trinickel silicide (Ni3Si) in No. 221, Sc dissolved, chemical-potential range limited by precipitation of the pure elements or by vacancies forming spontaneously, without other compounds as competing phases by PBEsol on r2SCAN geometries (remark: the same calculation in r2SCAN missed its lab check; this route is in doubt) → equilibrium Ea for Ni-vacancy-assisted diffusion from the ground-state site, Ni-rich 4.31 eV, Si-rich equilibrium activation enthalpy of diffusion via V_Ni, with its most stable site as the zero of energy 1.83 eV
dinickel silicide (Ni2Si) in No. 62, Ge dissolved, chemical-potential range limited by precipitation of the pure elements or by vacancies forming spontaneously, without other compounds as competing phases by optB86b-vdW on r2SCAN geometries (remark: the same calculation in r2SCAN missed its lab check) → equilibrium Ea for Ni-vacancy-assisted diffusion from the ground-state site, Ni-rich 5.33 eV, Si-rich equilibrium activation enthalpy of diffusion via V_Ni, with its most stable site as the zero of energy 2.11 eV
intermetallic Ni2Al3 in No. 164, Li dissolved, chemical-potential range limited by precipitation of the pure elements or by vacancies forming spontaneously, without other compounds as competing phases by r2SCAN (remark: this method missed its lab check; this route is in doubt) → equilibrium Ea for Ni-vacancy-assisted diffusion from the ground-state site, Ni-rich 5.94 eV, Ni-rich equilibrium activation enthalpy of diffusion via V_Al, with its most stable site as the zero of energy 2.98 eV, Al-rich equilibrium activation enthalpy of diffusion via V_Ni, with its most stable site as the zero of energy 3.11 eV, equilibrium Ea for Al-vacancy-assisted diffusion from the ground-state site, Al-rich 5.47 eV